Mo(110) with Ru in a quarter of its top layer by r²SCAN+rVV10 (remark: the added element's arrangement is assumed) -> d-band center εd (top-layer Mo, vs. EF) -0.28 eV, d-band center εd (top-layer Ru, vs. EF) -1.50 eV